bare m-HfO2(-111) surface, surface Hf atom (bonded to 6 O, and to N of the adsorbate; 1.1 Å below the adsorbate-free surface's top heavy atom) beside intact adsorbed aniline, surface concentration Γ = 0.76 nm⁻² / HSE06 ΔSCF on r2SCAN+rVV10 geometries (remark: its lab check passed, but had no case like this; its calibration, in a metal, may not carry over; less sure for a transition metal in a compound) / Hf 4f7/2 core-level binding energy (CLBE, from the surface's pre-adsorption vacuum level, aligned to one measured peak): 21.72 eV